{"formula": "a-In–Ga–Zn–O with cation ratio In:Ga:Zn = 1:1:4", "case": "Zn atom (bonded to 4 O; 3.32 Å from the defect) at an O vacancy holding two H (charge +2; as one H on metal and a hydroxyl; the missing O was bonded to 4 Zn; nearest metals Zn at 2.0 Å, Zn at 2.3 Å, Zn at 2.3 Å, Zn at 2.3 Å and Zn at 3.5 Å)", "xc": "DFT-r2SCAN", "remark": "such values missed their lab check; a learned potential made the glass", "QCC C_Q for Zn-67 [MHz]": 33.9, "quadrupolar asymmetry parameter ηQ": 0.04}
{"formula": "amorphous oxide of In and Zn in the atomic ratio 1:3", "case": "Zn atom (bonded to 4 O; 1.88 Å from the defect) at an O vacancy (charge +2; the missing O was bonded to 1 In and 3 Zn; nearest metals Zn at 1.9 Å, In at 2.6 Å, Zn at 2.7 Å, Zn at 2.7 Å and Zn at 3.1 Å)", "xc": "DFT-r2SCAN", "remark": "such values missed their lab check; a learned potential made the glass; the sign means little, as η is near 1", "QCC C_Q for Zn-67 [MHz]": -12.0, "quadrupolar asymmetry parameter ηQ": 0.99}